Simulation summary

ωB97M-V//ωB97X-D3(BJ) predicts that gaseous RuO2F (name: fluorodioxoruthenium) has an electronic energy of the quartet relative to the doublet of 0.34 eV.
r2SCAN-D4//ωB97X-D3(BJ) gives gaseous MoCpH(CO)2⁺ (doublet, cation of: dicarbonyl(cyclopentadienyl)hydridomolybdenum) an electronic energy of the quartet relative to the doublet of 0.42 eV.
B2GP-PLYP-D3(BJ)//ωB97X-D3(BJ) gives gaseous ZrEt (name: ethylzirconium) (remark: a ground state's spin is unsure) an electronic energy of the quartet relative to the doublet of 0.12 eV.
PBE0-D3(BJ)//ωB97X-D3(BJ) gives gaseous PdO2⁻ (doublet, anion of: palladium dioxide) (remark: a ground state's spin is unsure) an electronic energy of the quartet relative to the doublet of -0.05 eV.
PBE0-D3(BJ)//ωB97X-D3(BJ) gives gaseous Mo(CO)3(PH3)⁺ (doublet, cation of: tricarbonyl(phosphine)molybdenum) an electronic energy of the quartet relative to the doublet of 0.36 eV.
PBE0-D3(BJ)//ωB97X-D3(BJ) predicts that gaseous ZrClI⁻ (doublet, anion of: chloroiodozirconium) (remark: a ground state's spin is unsure) has an electronic energy of the quartet relative to the doublet of -0.09 eV.
PBE0-D3(BJ)//ωB97X-D3(BJ) predicts that gaseous RuOF4⁻ (doublet, anion of: tetrafluorooxoruthenium) (remark: a ground state's spin is unsure) has an electronic energy of the quartet relative to the doublet of -0.02 eV.
PBE0-D3(BJ)//ωB97X-D3(BJ) gives gaseous Nb(NtBu)(NEt2)⁻ (doublet, anion of: (tert-butylimido)(diethylamido)niobium) (remark: a ground state's spin is unsure) an electronic energy of the quartet relative to the doublet of -0.13 eV.